Calculated properties

crystal & case & theory & remark & log10 of the net rate per site in s⁻¹ at 150 °C, for this reaction in the absence of competing ones & log10 of the net rate per site in s⁻¹ at 250 °C, for this reaction in the absence of competing ones & log10 of the net rate per site in s⁻¹ at 350 °C, for this reaction in the absence of competing ones & log10 of the net rate per site in s⁻¹ at 450 °C, for this reaction in the absence of competing ones \\
\hline
amorphous SiO₂ with 4.1 OH/nm² & reaction O-H* + BuCN → O-(BuCN·H)* (BuCN = pentanenitrile), 1.45 nm² supercell, gas pressure 10 Pa & transition-state theory on r2SCAN+rVV10 & this method missed its lab check on sticking probabilities; a lower path may exist; one patch of a glass that a learned potential made; the product can fall back, so it assumes a further step that takes 1 s; the slab has a lower form & -10.1 & -10.8 & -11.4 & -11.8 \\